[r2SCAN (VASP)] gallium monoarsenide (space group F-43m), B on Ga's site at the antiphase boundary on (110), after in-plane rigid-body translation from the ideal structure, charge state 0, relative to the same site in the bulk (remark: not checked against measurements; the reference site may not be converged): site energy at 0.9 Å from the fault center with 1 Ga and 3 As neighbors = -0.260 eV, segregation energy at a site with 4 arsenic neighbours, 3.0 Å from the fault centre = 0.080 eV, segregation energy at a site with 4 arsenic neighbours, 5.0 Å from the fault centre = -0.043 eV, segregation energy at a site with 4 arsenic neighbours, 7.0 Å from the fault centre = 0.056 eV
[r2SCAN (VASP)] carborundum (space group P6_3mc), Ti on Si's site at the quadruple Shockley stacking fault (4,4) on (0001), polytype: 4H, Zhdanov order: towards the Si face, charge: 0, reference: same defect at the cubic site in bulk (remark: not checked against measurements): site energy E_site in hexagonal (ABA) stacking at a distance of 0.9 Å from the central plane of the fault in the anion-face direction = 0.103 eV, E_seg (cubic stacking, 1.6 Å from the fault midplane toward the cation face) = 0.007 eV, relative energy of the site in a cubic-stacked layer 3.5 Å from the fault centre towards the anion-terminated face = 0.088 eV, E_seg (cubic stacking, 4.1 Å from the fault midplane toward the cation face) = 0.102 eV, site energy at 14.2 Å from the fault center toward the cation face (hexagonal stacking) = 0.110 eV